DFT results

Compound, System, Functional, Minimum C(molecule)–H(inhibitor) distance [Å], Precursor Ru height relative to the top of the undisturbed layer (highest heavy atom) [Å], net QTAIM (Bader) charge of the adsorbed species [e]
"TiN(111) ending in a complete oxygen layer at the would-be nitrogen sites, with every third O atom bonded to H", "bis(ethylcyclopentadienyl)ruthenium adsorbed on a full inhibitor layer of 3-hexyne (bound by hexyne + H* → C6H11*; 3.1 per nm²), slab cell with a surface area of 1.62 nm²", r2SCAN+rVV10, 2.57, 3.2, 0.01